Calculated properties

According to r²SCAN+rVV10, C13H22B2N2Zn in P-1, no. 2 has a nearest neighbours (H–C) of 1.08 Å, a nearest neighbours (H–B) of 1.21 Å, a nearest neighbours (N–C) of 1.34 Å, a nearest neighbours (C–C) of 1.38 Å and a nearest neighbours (H–Zn) of 1.76 Å.
According to r²SCAN+rVV10, tetragonal BiOI in P4/nmm has an elastic constant (C11) of 110 GPa, an elastic constant (C12) of 43.2 GPa, an elastic constant (C13) of 17.1 GPa, an elastic constant (C33) of 30.8 GPa, an elastic constant (C44) of 13.5 GPa and an elastic constant (C66) of 45.4 GPa.